{"formula": "V5CrPd2", "sg": "P-4m2", "xc": "GGA-PBEsol", "excess enthalpy over a mechanical mixture of Pm-3n Cr3Pd and Pm-3n V3Pd [meV atom⁻¹]": -3.228, "Voigt-Reuss-Hill Poisson ratio ν_VRH": 0.315, "polycrystalline longitudinal elastic wave velocity v_l [km s⁻¹]": 6.220, "polycrystalline transverse sound velocity [km s⁻¹]": 3.232, "Debye characteristic temperature from elastic data [K]": 455.2}
{"formula": "tetragonal Ge2NbSb2Zr", "sg": "P4mm, No. 99", "xc": "rev-vdW-DF2", "density of states within about 0.4 eV of the Fermi energy [states/eV per atom]": 0.330}